scalar-relativistic CCSD(T) run on an isolated pair of neutral Ge and Rh atoms, lowest electronic state found, head-on collision, by centre-of-mass energy (remark: not checked against measurements) finished: distance of closest approach (at 1 eV) = 1.690 Å, distance of closest approach (at 3 eV) = 1.634 Å, distance of closest approach (at 10 eV) = 1.506 Å, distance of closest approach (at 30 eV) = 1.329 Å, distance of closest approach (at 100 eV) = 1.095 Å
RPBE on r2SCAN+rVV10 geometries run on one V atom on suspended single-layer 1H-MoS2 with one O substituting for S on the upper side (remark: not checked against measurements; assumes that the spin changes freely) finished: barrier to pass through the sheet from where it lands (from above) = 2.45 eV, barrier to pass through the sheet from where it lands (from below) = 2.34 eV